Calculated properties

formula  symmetry  system  theory  result
Ti₄Ga₂Sn₃Ge₃  Cm, #8  -  DFT (LDA)  density of states within about 0.4 eV of the Fermi energy 0.417 states/eV per atom
TaNbAu  P4/nmm  -  DFT (r2SCAN)  density of states within about 0.4 eV of the Fermi energy 0.676 states/eV per atom; mixing energy relative to Nb₂Au and Ta₂Au in the P4/nmm structure 3.013 meV/atom
HfZrInAl  P4mm, #99  -  HSE03  density of states within about 0.4 eV of the Fermi energy 0.575 states/eV per atom
Zr3C2Si  P63/mmc  -  DFT (r2SCAN)  density of states within about 0.4 eV of the Fermi energy 0.279 states/eV per atom
CaMg₈Al₄  C2/m, #12  neutral point defect V_Mg (14-fold site), cell size N_atoms = 26  TM  density of states within about 0.4 eV of the Fermi energy 0.418 states/eV per atom
Ti₃Al  Pm3̄n, #223  point defect Hg_Al, 1/8 substitution  OFR2  density of states within about 0.4 eV of the Fermi energy 1.377 states/eV per atom
Ca₂Pt₃Cu  R3̄m, #166  -  optB86b-vdW  density of states within about 0.4 eV of the Fermi energy 0.499 states/eV per atom
HfPd₆Ag  P4/mmm, #123  point defect Au_Ag, 1/4 substitution  vdW-DF2  density of states within about 0.4 eV of the Fermi energy 0.768 states/eV per atom
Sr₂Ir₂Si₅Ge  Amm2, #38  -  DFT (PBEsol)  density of states within about 0.4 eV of the Fermi energy 0.366 states/eV per atom; mixing energy relative to SrIrGe₃ and SrIrSi₃ in the I4mm structure -5.290 meV/atom
gamma-Nb₄N₃  -  -  OFR2  density of states within about 0.4 eV of the Fermi energy 0.396 states/eV per atom
Sr₂CuO₃  Immm, #71  -  hybrid DFT (HSE06)  density of states within about 0.4 eV of the Fermi energy 0.099 states/eV per atom
Ga₄NP₂Sb  Pmm2, #25  -  DFT (r2SCAN)  density of states within about 0.4 eV of the Fermi energy 0.116 states/eV per atom
Ti₅Ru₄Zn  P4/mmm, #123  neutral point defect V_Ru (site 2 of 2), cell size N_atoms = 40  HISS  density of states within about 0.4 eV of the Fermi energy 0.284 states/eV per atom
Co3Sn2  R-3m  -  DFT (PBEsol)  density of states within about 0.4 eV of the Fermi energy 1.292 states/eV per atom; spin polarisation in the vicinity of the Fermi level -34.94 %; maximum site-projected spin moment 0.457 μB
SrMgAg₅  I4̄m2, #119  neutral point defect V_Ag (11-fold site), cell size N_atoms = 28  hybrid DFT (HSE06)  density of states within about 0.4 eV of the Fermi energy 0.324 states/eV per atom
Mo₂GaB  P6₃/mmc, #194  -  LAK  density of states within about 0.4 eV of the Fermi energy 0.404 states/eV per atom
Hf₂RuSi₂  C2/m, #12  neutral point defect V_Hf (16-fold site), cell size N_atoms = 30  DFT (LDA)  density of states within about 0.4 eV of the Fermi energy 0.538 states/eV per atom
Mg4MnNi7  P2/m  far pair  MS1  density of states within about 0.4 eV of the Fermi energy 0.687 states/eV per atom; maximum site-projected spin moment 3.538 μB
MgYPd5AsP  P4mm  -  LAK  density of states within about 0.4 eV of the Fermi energy 0.274 states/eV per atom
CoPd  P3m1, #156  point defect Zn_Co (site 1 of 6), with 5.56% zinc  r2SCAN+rVV10  density of states within about 0.4 eV of the Fermi energy 0.863 states/eV per atom; spin polarisation in the vicinity of the Fermi level -55.00 %; total spin moment per cell 37.7 μB; maximum site-projected spin moment 2.082 μB
SrAu₂ZnGa  I4̄m2, #119  point defect In_Ga, 1/5 substitution  hybrid DFT (HSE06)  density of states within about 0.4 eV of the Fermi energy 0.410 states/eV per atom
La₂Ag₂Al₃  C2/m, #12  point defect Ga_Al (5-fold site), 1/12 substitution  hybrid DFT (HSE06)  density of states within about 0.4 eV of the Fermi energy 0.508 states/eV per atom
Cu₃AsS₄  P4̄3m, #215  point defect Te_S, 1/16 substitution  hybrid DFT (HSE06)  density of states within about 0.4 eV of the Fermi energy 0.146 states/eV per atom
ZrNi3S3  R-3  Pd substituting for Ni, 1 in 12  DFT (r2SCAN)  density of states within about 0.4 eV of the Fermi energy 0.573 states/eV per atom; spin polarisation in the vicinity of the Fermi level -28.84 %; total spin moment per cell 5.87 μB; maximum site-projected spin moment 0.487 μB